Calculated properties

compound & symmetry & case & functional & remark & result \\
\hline
bare m-HfO₂(-111) surface & - & one impact of a neutral 25 eV N atom, incident along the normal, on a line that passes 0.80 Å from O 1.2 Å below the top and 1.59 Å from Hf 1.2 Å below the top, slab at 0 K, depths below the host's highest atom, negative above it & r²SCAN molecular dynamics & the total energy wasn't well conserved; one trajectory, not a mean & gain in potential energy (at 0.5 fs) -0.03 eV; gain in potential energy (at 3.9 fs) -0.07 eV; gain in potential energy (at 7.3 fs) -0.06 eV; gain in potential energy (at 10.7 fs) 0.49 eV; gain in potential energy (at 14.1 fs) 0.78 eV; gain in potential energy (at 18.1 fs) 8.26 eV \\
the reaction H2* → 2 H* on Ru(10-15) precovered with 3.0 tmm per nm² & - & 1.35 nm² cell, tmm: trimethylenemethane & r²SCAN+rVV10//rev-vdW-DF2 & the same calculation in rev-vdW-DF2 missed its lab check on clean surfaces' barriers; the search may have missed a lower arrangement of the layer; no saddle was found on the path & energy of the proposed path's top above the adsorbed reactant 0.04 eV; energy of the proposed path's top above the separately adsorbed products 0.68 eV; energy of the proposed path's top relative to the gas-phase reactant -0.39 eV; energy of the proposed path's top less that on the clean surface, both relative to the gas 0.30 eV \\
one Ta atom on free-standing monolayer 1H-MoS2 with one S vacancy in the upper face, at 2% biaxial tension & - & where it lands from above & r²SCAN+rVV10 & - & Bader charge of Ta 1.00 e; Hirshfeld moment of Ta 0.21 μB; net spin moment 1 μB; shortest Ta-S distance 2.54 Å; shortest Ta-Mo distance 2.55 Å \\
bare (10-10) surface of GaN & - & ordered monolayer of the phosphonic acid C11H26NO3P (R-PO(OH)2 → RPO3H* + H*, R = 11-aminoundecyl, H* on a surface anion) & rev-vdW-DF2 & this kind of calculation missed its lab check; at one density or more, protons moved, so the layer isn't quite the equation's product & packing density with the lowest energy per molecule (out of 2.43, 3.04 and 4.06) 3.04 molecules/nm² \\
α-quartz SiO₂(10-10) at 7.6 vicinal silanol groups/nm² & - & etch step (*O)3Si(OH) + HF(g) + NH3(g) → (*O)3SiF + H2O(g) + NH3(g) (HF replacing OH, with NH3 as the proton's relay), 1.31 nm² cell & RPBE//r²SCAN+rVV10 & not checked against measurements; a proton is already shared or passed in the adsorbed state & co-adsorption energy of both molecules before reaction (negative if bound) -0.97 eV \\
4H-SiC & - & C-on-Si antisite next to a vanadium atom occupying a Si lattice site, 4H polytype, charge -1, spin 1, on the quasi-cubic site of Si and the quasi-cubic site of Si, about C1 symmetry, nucleus: Si with 4 C at 1.85 to 1.90 Å, 3.03 Å from the atom with the most spin & PBEsol on HSE06 geometries & the isotropic part lacks core polarization & isotropic ²⁹Si hyperfine coupling a -21.6 MHz; axial ²⁹Si hyperfine coupling b (A∥ = a + 2b) -0.61 MHz \\
Rh(hfac)(CO)2 adsorbed on Rh(111) precovered with 7.6 H per nm² & - & 1.57 nm² cell, hfac: hexafluoroacetylacetonate & rev-vdW-DF2 & this method missed its lab check on clean surfaces & adsorption energy (negative if bound) -3.07 eV; change in adsorption energy from the clean surface (positive if weaker) 0.31 eV \\
Ir & Fm-3m & unsupported 5.12-nm-thick nanosheet with (111) faces, made, 23 atomic layers, 300 K, current along [10-1] & PBEsol + non-self-consistent spin-orbit coupling on rescaled r²SCAN geometries & not checked against measurements & ballistic conductance per width (Fermi level shifted by -0.2 eV) 111 G₀/nm; ballistic conductance per width (Fermi level shifted by -0.1 eV) 109 G₀/nm; ballistic conductance per width (Fermi level shifted by +0.1 eV) 108 G₀/nm; ballistic conductance per width (Fermi level shifted by +0.2 eV) 110 G₀/nm \\
α-AlF₃(01-12) with a single AlF₃ ad-unit & - & ligand transfer F* + AlCl(CH3)2 → CH3* + AlFCl(CH3), which hands CH3 to the added Al atom (originally bonded to 5 F), 1.92 nm² cell & r²SCAN+rVV10 & not checked against measurements & energy of the most strongly bound state found (relative to the separated reactants) -3.06 eV; reaction energy (from the most strongly bound state found to the separated products) 2.92 eV \\
c-In₂O₃ & - & N atom occupying an O lattice site next to a vacant O site, net spin 1 μB at charge +2 and 0 μB at charge +1, in a metastable form at charge +2 & DD-r²SCAN & one charge is never the lowest (negative U); the host also self-traps holes; such values missed their lab check & vertical emission energy if radiative (hole capture at charge +1) 0.49 eV; vertical photoionization energy (hole release from charge +2) 2.69 eV \\
amorphous InGaZnO₄ slab bearing 6.9 OH per square nanometer of surface & - & band of the symmetric Si-O stretch of O bonded to Ga and Si (mixed with the Ga-O stretch of O bonded to Ga and Si; one mode per cell) at the reacting site after the step O-H* + O-SiH2(NEt2)* → (O)2SiH2* + HNEt2 (earlier: SiH2(NEt2)2 binds at O-H and loses NEt2 as HNEt2), 1.2 nm² cell & rev-vdW-DF2 & one small patch, and a learned potential made the glass; the product may have lower forms & mean length of the stretching bonds 1.643 Å \\
SiO₂ on biaxially strained Si₀.₅Ge₀.₅(001) (in-plane lattice constant of Si) & - & Si dangling bond (backed by two Si and one Ge, a centre of the Pb family) near the interface, 0.9 Å into the Si0.5Ge0.5 from interface 1, total charge 0, reaction: Si• + HF → Si-F + H & r2SCAN & one path at one site in one model; the released atom ends up bonded, not free; an end point may not be fully relaxed; the path dips below its end; not checked against measurements & reaction energy (final less initial state) -0.08 eV \\
Ni atom dissolved interstitially in amorphous GeS₂ & - & mean over cells' lowest sites & r²SCAN+rVV10 on r²SCAN geometries & not checked against measurements; a learned potential made the glass; the guest binds to a flaw of the glass in some cells; charge or spin leaves the guest in some cells; inside a band & transition level above valence band (+2/+1) -0.13 eV \\
reaction AlH(Me-amd)* → Al(Me-amd)* + H* on Al-terminated NiAl(100) & - & Me-amd: N,N'-dimethylacetamidinate & rev-vdW-DF2 & - & Al-H distance in the transition state (breaking bond) 3.01 Å; magnitude of the transition state's imaginary frequency (rigid slab) 414 cm-1; net Bader charge on the adsorbate in the transition state -2.64 e; zero-point correction to the forward barrier -0.06 eV \\
amorphous phase of In-Ga-Zn-O with 4:1:1 cation stoichiometry & - & O atom (bonded to 2 Ga and 1 Zn; 3.28 Å from the defect) at an O vacancy holding one H (charge -1; as H on metal; the missing O was bonded to 2 In, 1 Ga and 1 Zn; nearest metals Zn at 2.0 Å, In at 2.2 Å, In at 2.3 Å, Ga at 2.5 Å and Ga at 3.3 Å) & r2SCAN & such values missed their lab check; a learned potential made the glass; it may ionize in a larger cell; metals trap two of the electrons, and in HSE06 such forms are almost never as stable as charge +1 & quadrupole coupling C_Q of ¹⁷O 5.11 MHz; field-gradient asymmetry η 0.60 \\
In-doped wurtzite GaN with In on 8.33% of cation sites & - & (0001) film at -2% biaxial strain, one quasi-random Ga44In4N48 cell, lowest unconstrained path found for polarization reversal in 48 formula units & HSE06 on r²SCAN+rVV10 geometries & not checked against measurements & switching barrier 118.9 meV per formula unit \\
Ti2AlC & P63/mmc & interstitial He, under 1 bar of He, if no compound forms & RPBE on rescaled r²SCAN geometries & not checked against measurements & log10 of the solubility in He atoms per host atom (100 °C) -41.2; log10 of the solubility in He atoms per host atom (400 °C) -25.6; log10 of the solubility in He atoms per host atom (800 °C) -18.3 \\
alpha-Al₂O₃ & - & Ga atom occupying an Al lattice site next to a vacant O site, net spin 0 μB at charge +2 and 1 μB at charge +1, in a metastable form at charge +1 & DD-r²SCAN & one charge is never the lowest (negative U) & mass-weighted displacement ΔQ between the charge states (+2/+1) 1.95 amu^½ Å; largest displacement of an atom between the charge states (+2/+1) 0.17 Å \\
a-Si₃N₄ carrying 4.3 F and 4.3 NH per square nanometre & - & Al atom (bonded to 2 C and Cl, and to N of the surface) of intact adsorbed AlMe2Cl, coverage 0.86 per nm² & HSE06 ΔSCF on r²SCAN+rVV10 geometries & not checked against measurements; one small patch, and a learned potential made the glass; the surface is metastable, as it has a lower form & core-level Al 2p3/2 binding-energy shift (relative to Al bonded to 2 C and Cl in gaseous AlMe2Cl) -2.70 eV \\
amorphous indium-gallium oxide (2:1 In:Ga) & - & In atom (bonded to 5 O; 2.63 Å from the defect) at an O vacancy (charge +2; the missing O was bonded to 2 In and 1 Ga; nearest metals Ga at 2.0 Å, In at 2.2 Å, In at 2.6 Å, In at 3.0 Å and Ga at 3.4 Å) & r2SCAN & such values missed their lab check, which had only other elements; a learned potential made the glass; the sign means little, as η is near 1 & quadrupole coupling C_Q of ¹¹⁵In -371 MHz; field-gradient asymmetry η 0.98 \\
the aqueous reaction HF + SiF3(Si(GeH3)2(SiH3)) → SiF4 + SiH(GeH3)2(SiH3) & - & undissociated molecules at 1 mol/L in pure water, no explicit solvent & r²SCAN-D4/SMD//B3LYP-D4 & checked against only a few measurements; the continuum hydrates HF too weakly & Gibbs energy of reaction at 25 °C -117.4 kJ/mol \\
bare Ge(100) slab with p(2×2) dimer buckling & - & C atom (bonded to H and 2 C, and to Ge of the surface) of intact adsorbed RuCp2, coverage 0.78 per nm² & PBEsol ΔSCF on r²SCAN+rVV10 geometries & its lab check passed, but had no case like this; partly dissociated, with a bond stretched by over 18% & core-level C 1s binding energy (from the vacuum level of the adsorbate-free surface, calibrated to one measured line) 289.06 eV \\
amorphous gallium-zinc oxide (5:1 Ga:Zn) & - & O atom (neighbours Ga at 1.83 Å (which has 4 O), Ga at 1.90 Å (3 O), Zn at 1.99 Å (4 O); 3.01 Å from the defect) at an O vacancy (charge 0; the missing O was bonded to 2 Ga and 1 Zn; nearest metals Ga at 1.6 Å, Ga at 1.8 Å, Zn at 2.5 Å, Ga at 3.0 Å and Ga at 3.3 Å) & r²SCAN with a full core hole & such values missed their lab check; a learned potential made the glass & shift of the onset of the O K-edge absorption (relative to the same atom without the defect) -0.56 eV; shift of the centroid of the O K-edge absorption (relative to the same atom without the defect) 0.07 eV \\
the aqueous cleavage of the Si-N bond of Si(NH2)3-NHBH2 (a cluster model of SiBN) by HF2⁻ & - & 3 further explicit waters, etchant at 1 mol/L, associative path & PBE0-D3(BJ)/SMD//B3LYP-D4 & this method missed its lab check; probably overstates the barrier, as another protonated group would leave first; ωB97M-V's Si-N barriers are far below those from measured etch rates & Gibbs energy barrier at 25 °C (largest rise from the reactants or any minimum reached first, even off the path) 76.6 kJ/mol; log10 of the Eyring rate per bond in s⁻¹ (25 °C, 1 mol/L of etchant) -0.6 \\
bare m-ZrO₂(-111) surface & - & ligand transfer O* + BBr3 → O-BBr2* + Br*, which hands Br to a top Zr atom (originally bonded to 6 O), 1.33 nm² cell & r²SCAN+rVV10 & not checked against measurements; a higher saddle may lie on the way; the ligand ends on another atom; the saddle covers only a later part of the step; the saddle covers only part of the step & reverse barrier 0.25 eV \\
Al(CH3CH(CH2)CH3)3 adsorbed on Al/Sc-terminated Al3Sc(111) precovered with 2.0 acac per nm² & - & 2.03 nm² cell, acac: acetylacetonate & rev-vdW-DF2 & - & net Bader charge on the adsorbate -0.39 e; work function change on adsorption 0.16 eV; highest harmonic wavenumber of the adsorbate 3013 cm-1 \\
gaseous Ge(NH2)(dmamp) & - & name: amido(1-dimethylamino-2-methyl-2-propoxo)germanium & PBE0-D3(BJ)//ωB97X-D3(BJ) & not checked against measurements; the ion is at best metastable; a dipole-bound anion wouldn't show in this basis & adiabatic electron affinity (the anion is rearranged) -0.28 eV \\
adsorbed CF₂CCHC(CF₂)O → adsorbed CFCCHC(CF₂)O + adsorbed F on θ-CuAl₂(101) with Al/Cu termination & - & - & r²SCAN+rVV10//rev-vdW-DF2 & the same calculation in rev-vdW-DF2 missed its lab check & activation barrier from the adsorbed reactant 0.45 eV \\
Ti₃SiC₂ & P6₃/mmc & vacancy-mediated Ga diffusion, on Si's site, paired with a vacancy of Si & optB86b-vdW on r²SCAN geometries & not checked against measurements & solute-vacancy binding energy (positive if they attract) -0.02 eV \\
near-interfacial B_i defect in an a-SiO₂/a-InGaZnO₄ stack & - & 0.6 Å into the amorphous SiO2 from interface 2, bonded to 3 O at charge +3, bonded to 3 O at charge +1 & HSE06 & one site in one model; one charge is only metastable; includes a wider rearrangement of the stack; the defect moves or rebonds away from this site; not converged with the cell's size; an unsure charge correction; this method missed its lab check & transition level above valence band of amorphous InGaZnO4 (+3/+2) 4.85 eV; transition level below conduction band of amorphous InGaZnO4 (+3/+2) -2.23 eV; transition level above valence band of amorphous SiO2 (+3/+2) 5.97 eV; transition level below conduction band of amorphous SiO2 (+3/+2) 1.50 eV; transition level above valence band of amorphous InGaZnO4 (+3/+1) 3.23 eV; transition level below conduction band of amorphous InGaZnO4 (+3/+1) -0.61 eV \\
OsAl & Pm-3m & Au migration by the vacancy mechanism, on Os's site, paired with a vacancy of Os & r2SCAN & not checked against measurements; an upper bound; activation energies built on it missed their lab check & migration barrier (in all three dimensions) 3.16 eV; top of the highest hop in which the guest moves (above the lowest guest-vacancy pair) 2.24 eV \\
HfO₂:(Y,F) in the polar Pca2₁ phase, 3.12% cation-site Y and 1.56% anion-site F & - & stress-free, one quasi-random Hf31YO63F cell, single domain, axis 1 the long one and 3 along the polarization as counted from fluorite & r²SCAN+rVV10 & not checked against measurements & elastic constant C44 97 GPa; elastic constant C55 97 GPa; elastic constant C66 138 GPa \\